First-principles data

Within r²SCAN molecular dynamics, the recoil ejection of TiCl from the surface of pristine TiN(100) after an uptake of 8.4 Cl atoms nm⁻² (10.87 eV center-of-mass recoil of TiCl along the outward normal, with its Ti atom 2.21 Å below the highest atom and 5 Ti-N bonds to the substrate, cell area 0.71 nm², T = 0 K, one trajectory) is found to have a normal kinetic energy of TiCl at 89.16 fs of 4.82 eV, a normal kinetic energy of TiCl at 105.13 fs of 3.93 eV, a normal kinetic energy of TiCl at 121.13 fs of 2.99 eV, a normal kinetic energy of TiCl at 140.78 fs of 2.09 eV, a normal kinetic energy of TiCl at 166.04 fs of 1.50 eV and a normal kinetic energy of TiCl at 194.11 fs of 1.30 eV.